Simulation summary

PBEsol gives Ga substituting for Al (10-fold site) in LaAl (Cmcm) (1 in 16) an electronic density of states near the Fermi level (within about 0.4 eV) of 0.694 states/eV per atom. BEEF-vdW gives a gold dopant on a silver site in Sr₄Ag (R3̄m) (1 in every 7 substituted) an electronic density of states near the Fermi level (within about 0.4 eV) of 1.019 states/eV per atom. LDA gives a molybdenum dopant on a titanium site (site 3 of 4) in Ti₄Nb₃VN₈ (Cm) (1 in every 12 substituted) an electronic density of states near the Fermi level (within about 0.4 eV) of 0.463 states/eV per atom. LAK predicts that ordered ZrSb₀.₅P₀.₅ (P6₃/mmc) has an electronic density of states near the Fermi level (within about 0.4 eV) of 0.281 states/eV per atom. LDA gives Ti₂NAs (P6₃/mmc) an electronic density of states near the Fermi level (within about 0.4 eV) of 0.392 states/eV per atom. vdW-DF gives Ti3MoS4Se2Te2 (Cm) an electronic density of states near the Fermi level (within about 0.4 eV) of 0.581 states/eV per atom, a spin polarisation in the vicinity of the Fermi level of 1.05 % and a largest atomic spin magnetic moment of 0.854 μB. PBEsol predicts that neutral nitrogen in an interstitial position in ordered Sr₀.₇₅Ca₀.₂₅Al₂ (P3m1) (36 atoms per supercell) has an electronic density of states near the Fermi level (within about 0.4 eV) of 0.475 states/eV per atom. r2SCAN+SOC predicts that a neutral platinum vacancy defect (site 1 of 3) in Ca₂Pt₄AgGa₃ (P4̄m2) (30 atoms per supercell) has an electronic density of states near the Fermi level (within about 0.4 eV) of 0.379 states/eV per atom. MS1 predicts that a sodium dopant on a zirconium site in Hf₂ZrIrAu₂Al₃ (Amm2) (1 in every 4 substituted) has an electronic density of states near the Fermi level (within about 0.4 eV) of 0.525 states/eV per atom. LDA predicts that YFeSi (P4/nmm) has an electronic density of states near the Fermi level (within about 0.4 eV) of 0.881 states/eV per atom. HSE06 gives Ca₂AgAl₇ (P4̄m2) an electronic density of states near the Fermi level (within about 0.4 eV) of 0.204 states/eV per atom. HSE06 gives a boron dopant on an oxygen site in anti-CdI2-type dititanium monoxide (P3̄m1) (1 in every 9 substituted) an electronic density of states near the Fermi level (within about 0.4 eV) of 0.284 states/eV per atom.